4H-carborundum (P63mc, hexagonal), substitutional Ga impurity at the Si site (Ga_Si) (site 2 of 2), substitution level 1/16 by GGA-PBEsol → lattice constant a 3.086 Å, lattice constant c 10.16 Å, mean distance from the doped site to its 4 nearest neighbours 1.989 Å, change in volume per atom 1.149 %
Hf2PbSiO8 (I-4m2) by MACE-MPA-0+D3(BJ) (machine-learned potential) → volume 12 Å³/atom
Co23B6 (Fm-3m), neutral B interstitial, 29-atom cell by GGA-PBE → largest shift of a host atom 0.035 Å
Co2LaC2 (I4/mmm, tetragonal), neutral C vacancy defect (Vac_C), supercell of 25 atoms by GGA-PBEsol → mean outward shift of the defect site's first shell of neighbours 0.053 Å, largest shift of a host atom 0.057 Å
NaCl-type cadmium monosulfide, (001) surface plane, 8.1 Å thin film by HSE → theoretical smallest direct gap 2.542 eV; vs experimental value: bulk CdS (P63mc): band gap 2.4 eV (295 K)
Ga3SeS2 (C2/m, monoclinic) by vdW-DF-cx → mean electron mass 0.16 m_e
hexagonal close-packed palladium by GGA-PBE → lattice constant a 2.766 Å, lattice constant c 4.641 Å, density 11.49 g/cm³, mean distance to the nearest neighbour 2.766 Å, shortest distance between two atoms 2.766 Å; vs experimental value: Pd (Fm-3m): density 12 g/cm³ (at STP)
CuAu-ordered GaSb0.5As0.5 (P-4m2, tetragonal) by PET-OMat-S (machine-learned potential) → shear modulus (Hill average) 33.33 GPa, Young's modulus (Hill average) 82.21 GPa, energy of mixing from GaAs and GaSb in the F-43m structure 26.77 meV/atom, Poisson's ratio (Hill average) 0.233, longitudinal speed of sound in a polycrystal 4.295 km/s, transverse speed of sound in a polycrystal 2.534 km/s